DFT results

H2FeSO5 [C2/c] was studied in PBE0, where its theoretical E_LUMO − E_HOMO equals 4.643 eV and its largest single-site spin moment (m_max) equals 3.696 μ_B.
Within LAK, In2Ga2As3Sb [P3m1] (remark: doubtful) is found to have a theoretical E_LUMO − E_HOMO of 0.000 eV.
indium arsenide [P3m1] (+2% biaxial strain in the (0001) plane) was studied in rVV10, where its theoretical E_LUMO − E_HOMO equals 0.035 eV.
Within DFT-r2SCAN, gold at the zinc position (AuZn) in zinc tin antimonide [I-42d] (1-in-8 replacement) is found to have a theoretical E_LUMO − E_HOMO of 0.000 eV.